[RPBE//rev-vdW-DF2] SiH₂Cl/Mo(111) (remark: the same calculation in rev-vdW-DF2 missed its lab check): energy of formation from SiH₄(g), HCl(g) and H₂(g) = -2.86 eV
[scalar-relativistic r2SCAN] isolated neutral Kr–Lu atom pair, lowest state identified, spin-unrestricted SCF: ⟨S**2⟩ at r = 3.75 Å = 0.89